{"compound": "MgZn3Se3Te", "space_group": "Amm2", "method": "PBEsol", "remark": "without LO-TO splitting", "highest Γ-point phonon frequency [cm⁻¹]": 285}
{"compound": "MoNiB2", "space_group": "Pnma, #62", "method": "SevenNet-l3i5 (machine-learned potential)", "remark": "doubtful: it relaxed to a cell whose proportions differ from the given one's by over 8%; without LO-TO splitting", "highest Γ-point phonon frequency [cm⁻¹]": 841}
{"compound": "RbBaHgBi", "space_group": "F-43m, #216", "method": "PBEsol", "remark": "without LO-TO splitting", "highest Γ-point phonon frequency [cm⁻¹]": 90}
{"compound": "Ba2CaTcO6", "space_group": "I4/m", "method": "PET-OMat-S (machine-learned potential)", "remark": "without LO-TO splitting", "highest Γ-point phonon frequency [cm⁻¹]": 750}
{"compound": "Pd2AlPb3", "space_group": "Fmm2, #42", "method": "r²SCAN", "remark": "without LO-TO splitting", "highest Γ-point phonon frequency [cm⁻¹]": 167}
{"compound": "Rh3NiAl6", "space_group": "Amm2, #38", "method": "PET-OMat-S (machine-learned potential)", "remark": "without LO-TO splitting", "highest Γ-point phonon frequency [cm⁻¹]": 378}
{"compound": "Y2Se3", "space_group": "R-3", "method": "SevenNet-l3i5 (machine-learned potential)", "remark": "without LO-TO splitting", "highest Γ-point phonon frequency [cm⁻¹]": 213}
{"compound": "NaLiGe2Cl6", "space_group": "R3, #146", "method": "r²SCAN", "remark": "without LO-TO splitting", "highest Γ-point phonon frequency [cm⁻¹]": 324}
{"compound": "NaPb4Ta3O12", "space_group": "Im-3m, #229", "method": "PBEsol", "remark": "without LO-TO splitting", "highest Γ-point phonon frequency [cm⁻¹]": 845}
{"compound": "Ba2ZnAsSb", "space_group": "Cmc21, #36", "method": "PET-OMAD-S (machine-learned potential)", "remark": "without LO-TO splitting", "highest Γ-point phonon frequency [cm⁻¹]": 217}
{"compound": "Mg3La4Sn", "space_group": "R-3m, #166", "method": "MACE-MPA-0 (machine-learned potential)", "remark": "without LO-TO splitting", "highest Γ-point phonon frequency [cm⁻¹]": 187}
{"compound": "RbNa2Au3BiAs", "space_group": "R3m, #160", "method": "SevenNet-0 (machine-learned potential)", "remark": "doubtful: it relaxed to a cell whose proportions differ from the given one's by over 8%; without LO-TO splitting", "highest Γ-point phonon frequency [cm⁻¹]": 217}